YFe3Al9 in C2/m by DFT-PBE → energy of formation -0.4 eV per atom
WAg in Cmme by DFT-PBEsol (remark: doubtful: it includes the strain energy of another functional's geometry) → energy of formation 0.3 eV per atom
BiAlPAs in P3m1 by SevenNet-0 (machine-learned potential) → energy of formation -0.2 eV per atom
WMo6C7 in Cm by revPBE (remark: doubtful: it includes the strain energy of another functional's geometry) → energy of formation -0.2 eV per atom